Calculated properties

monoclinic HfO2, Cu on the Hf site, charge +1, spin 1, about C1 symmetry, nucleus: Cu with 4 O at 1.80 to 1.84 Å, part of the defect, 1.84 Å from the atom with the most spin by DD-PBE0 on HSE06 geometries (remark: a lower, rearranged state exists; the ground state is unsure) → Voronoi atomic spin population ρ 0.009 electrons
Si, substitutional Tc impurity, charge 0, spin 1/2, about D2d symmetry, nucleus: Si with 3 Si at 2.36 Å and 1 Tc at 2.37 Å, 2.37 Å from the atom with the most spin, mean of 4 alike by hybrid DFT (HSE06) → Voronoi atomic spin population ρ -0.015 electrons, integrated s spin density inside the atomic PAW sphere -0.005 electrons, PAW-sphere p spin population of the atom -0.017 electrons, N_d↑ − N_d↓ in the atom's PAW sphere 0.005 electrons
wurtzite GaN (P63mc), O on N's site next to interstitial F, charge +1, spin 1/2, about C1 symmetry, nucleus: Ga with 4 N at 1.95 to 1.96 Å, 2.7 Å from the atom with the most spin by r2SCAN on HSE06 geometries (remark: this charge is never the stable one) → Voronoi atomic spin population ρ -0.002 electrons
beta-Si3N4 (P63/m), S on N's site, charge -2, spin 1/2, on the N site with 3 Si at a mean 1.74 Å, about C1 symmetry, nucleus: Si with 3 N at 1.77 to 1.85 Å and 1 Si at 2.44 Å, 3.03 Å from the atom with the most spin by hybrid DFT (HSE06) (remark: this charge is never the stable one) → Voronoi atomic spin population ρ 0.082 electrons, integrated s spin density inside the atomic PAW sphere 0.003 electrons, PAW-sphere p spin population of the atom 0.015 electrons, N_d↑ − N_d↓ in the atom's PAW sphere 0.013 electrons
zinc-blende SiGe, vacancy on the Ge sublattice complexed with a F interstitial, an ordered alloy, charge -1, spin 1, about Cs symmetry, nucleus: Si with 4 Ge at 2.39 to 2.40 Å, 2.39 Å from the atom with the most spin, mean of 2 alike by PBEsol on HSE06 geometries → Voronoi atomic spin population ρ 0.037 electrons
alpha-quartz SiO2, Mg on the Si site, charge -1, spin 1/2, about C1 symmetry, nucleus: Si with 4 O at 1.60 to 1.62 Å, 3.5 Å from the atom with the most spin by PBEsol on HSE06 geometries (remark: HSE06, which gave the structure, may spread the hole too far) → Voronoi atomic spin population ρ 0.000 electrons
4H-SiC, Fe interstitial, 4H polytype, charge 0, spin 1, about C3v symmetry, nucleus: Si with 4 C at 1.84 to 1.88 Å, 3.67 Å from the atom with the most spin by hybrid DFT (HSE06) → Voronoi atomic spin population ρ 0.017 electrons, integrated s spin density inside the atomic PAW sphere -0.002 electrons, PAW-sphere p spin population of the atom -0.005 electrons, N_d↑ − N_d↓ in the atom's PAW sphere 0.010 electrons
HfSiO4 (I41/amd), vacancy on the Hf sublattice, charge -3, spin 1/2, about Cs symmetry, nucleus: Hf with 8 O at 1.96 to 2.36 Å, 2.35 Å from the atom with the most spin by hybrid DFT (HSE06) (remark: this charge is never the stable one) → Voronoi atomic spin population ρ -0.009 electrons, PAW-sphere p spin population of the atom -0.001 electrons, N_d↑ − N_d↓ in the atom's PAW sphere -0.008 electrons